binary-encounter-Bethe (BEB) theory on Hartree-Fock orbitals with an ωB97M-V threshold run on gaseous ZrPhCl3, name: trichloro(phenyl)zirconium (remark: not checked against measurements; Hartree-Fock's electronic state may differ from DFT's) finished: Maxwellian electron-impact ionization rate coefficient at Te = 2 eV = 5.6e-16 m³/s, Maxwellian electron-impact ionization rate coefficient at Te = 3 eV = 4.7e-15 m³/s, Maxwellian electron-impact ionization rate coefficient at Te = 5 eV = 3.1e-14 m³/s, Maxwellian electron-impact ionization rate coefficient at Te = 10 eV = 1.7e-13 m³/s
PBEsol ΔSCF on r2SCAN+rVV10 geometries run on clean Ir(111), surface Ir atom (bonded to H and 9 Ir, and to Si of the adsorbate; 0.2 Å above the adsorbate-free surface's top heavy atom; one of 3 alike) beside reacted SiH4 (split into SiH (on Ir) and 3 × H (on Ir)), θ = 0.98 nm⁻² (remark: its lab check passed, but had no case like this; other products may be lower) finished: Ir 4f7/2 XPS peak position on a Fermi-referenced binding-energy scale calibrated with one measured line = 60.73 eV, ΔEB(Ir 4f7/2) relative to the substrate line = -0.07 eV